According to PET-MAD-S 1.6 (machine-learned potential), a neutral Si monovacancy (site 3 of 11) in CGe₄Si₁₁ (Cm) (32 atoms per supercell, pure elements as reference) has an energy of formation of 1.78 eV.
According to MACE-MPA-0 (machine-learned potential), a neutral S-on-Pt antisite (next to 4 Se and 2 Te) in Pt4SSe5Te2 (Pm) (24-atom cell, from the pure elements) (remark: doubtful: it includes the strain energy of another functional's geometry) has an energy of formation of 2.23 eV.